Crystal; Symmetry; System; Functional; Remark; Overall reaction energy, normalized per atom removed [eV]
fluorinated α-Al2O3(0001), with 10.2 F per nm²; -; reaction Al* + 3 F* + SiI4(g) → Al vacancy + AlF2I(g) + SiFI3(g) at a top Al atom (originally bonded to 3 F and 3 O), in a rebuilt form of the surface, 1.37 nm² cell; ωB97M-V//r²SCAN+rVV10; "r2SCAN+rVV10 missed its lab check on which materials etch; the starting site has a lower form; the surface has many rebuilt forms, and lower ones may exist"; 4.33
(100) surface of β-ZrF4 with one ZrF4 unit added; -; reaction Zr* + 4 F* + NH3(g) → ZrF4(NH3)(g) at the added Zr atom (originally bonded to 6 F), cell area 1.54 nm²; ωB97M-V//r²SCAN+rVV10; not checked against measurements; 1.00
HfF4(100); -; reaction Hf* + 4 F* + Si(CH3)3(OCH3)(g) → Hf vacancy + HfF3(OCH3)(g) + SiF(CH3)3(g) at a top Hf atom (originally bonded to 6 F), cell area 1.52 nm²; r²SCAN+rVV10; this method missed its lab check on which materials etch; 3.46
α-AlF3(01-12) at its fivefold site; -; reaction Al* + 3 F* + 2 NH3(g) → Al vacancy + AlF3(NH3)2(g) at a top Al atom (originally bonded to 5 F), 1.92 nm² cell; HSE06-D3(BJ)//r²SCAN+rVV10; not checked against measurements; 2.51
a-AlOF; -; reaction Al* + 3 F* + CO(g) → Al vacancy + AlF3(CO)(g) at a top Al atom (originally bonded to 4 F and 2 O), surface: rebuilt, cell area: 1.39 nm²; RPBE//r²SCAN+rVV10; "not checked against measurements; one site of one small amorphous model"; 2.53
LaF3(0001); -; reaction La* + 3 F* + Ga(NMe2)3(g) → La vacancy + LaF2(NMe2)(g) + GaF(NMe2)2(g) at a top La atom (originally bonded to 9 F), cell area 1.33 nm²; ωB97M-V//r²SCAN+rVV10; r2SCAN+rVV10 missed its lab check on which materials etch; 7.34
MgF2(110); -; reaction Mg* + 2 F* + 2 Ga(NMe2)3(g) → Mg vacancy + Mg(NMe2)2(g) + 2 GaF(NMe2)2(g) at a top Mg atom (originally bonded to 5 F), cell area 1.58 nm²; r²SCAN+rVV10; this method missed its lab check on which materials etch; 7.65
F-covered amorphous HfO2 (6.7 F atoms/nm²); -; reaction Hf* + 4 F* + HNMe2(g) → Hf vacancy + HfF3(NMe2)(g) + HF(g) at a top Hf atom (originally bonded to 5 F and 1 O), cell area 1.19 nm²; rev-vdW-DF2//r²SCAN+rVV10; "r2SCAN+rVV10 missed its lab check on which materials etch; one patch of a glass that a learned potential made; the surface is metastable, as it has a lower form"; 4.46
MgCl2(10-14); -; reaction Mg* + 2 Cl* + PMe3(g) → Mg vacancy + MgCl2(PMe3)(g) at a top Mg atom (originally bonded to 5 Cl), cell area 1.56 nm²; ωB97M-V//r²SCAN+rVV10; not checked against measurements; 2.30
bulk InF3; R-3c; etch reaction InF3(s) + 2 PMe3(g) → InF3(PMe3)2(g); RPBE//r²SCAN+rVV10; only r2SCAN+rVV10 has a lab check's verdict; 0.01
bare wurtzite ZnO(10-10); -; reaction Zn* + 2 HCl(g) + 2 PEt3(g) → Zn vacancy holding 2 H + ZnCl2(PEt3)2(g) at a top Zn atom (originally bonded to 3 O), 1.34 nm² cell; r²SCAN+rVV10; not checked against measurements; -3.60
YF3(s); Pnma; etch reaction YF3(s) + 3 H2(g) → YH3(g) + 3 HF(g); rev-vdW-DF2//r²SCAN+rVV10; only r2SCAN+rVV10 has a lab check's verdict; 11.52
bare bixbyite-type In2O3(111); -; reaction In* + 3 HCl(g) + 2 PEt3(g) → In vacancy holding 3 H + InCl3(PEt3)2(g) at a top In atom (originally bonded to 5 O), cell area 1.78 nm²; ωB97M-V//r²SCAN+rVV10; not checked against measurements; -3.97
(100) surface of β-ZrF4; -; reaction Zr* + 4 F* + 2 HCOOH(g) → Zr vacancy + ZrF2(HCOO)2(g) + 2 HF(g) at a top Zr atom (originally bonded to 6 F), cell area 1.54 nm²; RPBE//r²SCAN+rVV10; r2SCAN+rVV10 missed its lab check on which materials etch; 1.53
six-coordinated surface site of ScF3(100); -; reaction Sc* + 3 F* + Sn(acac)2(g) → Sc vacancy + ScF2(acac)(g) + SnF(acac)(g) at a top Sc atom (originally bonded to 6 F), cell area 1.62 nm²; RPBE//r²SCAN+rVV10; "r2SCAN+rVV10 missed its lab check on which materials etch; includes a rearrangement of the surface; the vacancy's form may be peculiar to r2SCAN+rVV10"; 2.97
SnF4(s); I4/mmm; etch reaction SnF4(s) + 2 CH4(g) → SnF2(CH3)2(g) + 2 HF(g); r²SCAN+rVV10; -; 3.21
fluorinated β-Ga2O3(010), with 11.6 F per nm²; -; reaction Ga* + 3 F* + 3 HCl(g) → Ga vacancy + GaCl3(g) + 3 HF(g) at a top Ga atom (originally bonded to 3 F and 2 O), 1.37 nm² cell; r²SCAN+rVV10; "this method missed its lab check on which materials etch; the surface is metastable, as it has a lower form"; 3.83
fluorinated monoclinic HfO2(-111), with 18.3 F per nm²; -; reaction Hf* + 4 F* + 3 HBr(g) → Hf vacancy + HfFBr3(g) + 3 HF(g) at a top Hf atom (originally bonded to already come out onto the surface, 6.3 Å from its site, and has 6 F), in a rebuilt form of the surface, 1.31 nm² cell; rev-vdW-DF2//r²SCAN+rVV10; "r2SCAN+rVV10 missed its lab check on which materials etch; the surface has many rebuilt forms, and lower ones may exist; the surface is metastable, as it has a lower form"; 2.91
NiF2(s); P42/mnm; etch reaction NiF2(s) + 2 CH4(g) → Ni(CH3)2(g) + 2 HF(g); r²SCAN+rVV10; another spin state is close in energy; 6.04
CuCl2(001); -; reaction Cu* + 2 Cl* + HBr(g) → Cu vacancy + CuClBr(g) + HCl(g) at a top Cu atom (originally bonded to 4 Cl), cell area 1.67 nm²; HSE06-D3(BJ)//r²SCAN+rVV10; "r2SCAN+rVV10 missed its lab check on which materials etch; a lower magnetic state may exist; its electronic state is in doubt"; 3.49
NiO(100) at zero adsorbate coverage; -; reaction Ni* + 2 CH3COOH(g) → Ni vacancy holding 2 H + Ni(CH3COO)2(g) at a top Ni atom (originally bonded to 5 O), cell area 1.38 nm²; ωB97M-V//r²SCAN+rVV10; "r2SCAN+rVV10 missed its lab check on which materials etch; a structure isn't fully relaxed; another spin state is close in energy"; 1.11